Formula  Case  Theory  Remark  Vertical electron affinity [eV]  Anion VDE [eV]
gaseous (CF3)2CO  name: hexafluoroacetone  ωB97M-V//ωB97X-D3(BJ)  not checked against measurements  0.54  2.14
gaseous FeI2(CO)4  name: tetracarbonyldiiodoiron  B2GP-PLYP-D3(BJ)//ωB97X-D3(BJ)  not checked against measurements; probably a little low, as the bonds to iodine come out too short  1.98  3.79